Computed values

Fddd TiSi2(111) on P21/c ZrO2(11-1) was studied in r2SCAN+rVV10, where its shortest distance across equals 1.68 Å and its interface dipole equals 0.97 eV. Within a dielectric-dependent hybrid+SOC, the β-AlGaO3–β-Al0.5In0.25Ga1.25O3 heterointerface on β-AlGaO3(010) (remark: this method failed a lab check: barrier for holes) is found to have a hole barrier from the first layer into the second of -0.185 eV.